{"compound": "methylated a-SiO2 (SiOCH model) with 2.8 Si-CH3 and 1.4 OH per nm²", "system": "tricarbonyl(trimethylenemethane)ruthenium adsorbed on a full inhibitor layer of bis(dimethylamino)dimethylsilane (bound by SiMe2(NMe2)2 + H* → SiC4H12N* + C2H7N; 0.7 per nm²), A = 1.45 nm² per cell", "method": "transition-state theory on optB88-vdW//r²SCAN+rVV10", "remark": "not checked against measurements; one patch of a glass that a learned potential made; the slab may have a lower form; with estimated vibrations", "Arrhenius parameter Ea of molecular desorption at 250 °C [eV]": 0.69, "log10 of the molecular desorption rate constant in s⁻¹ at 150 °C": 9.3, "log10 of the molecular desorption rate constant in s⁻¹ at 250 °C": 10.9, "log10 of the molecular desorption rate constant in s⁻¹ at 350 °C": 12.0}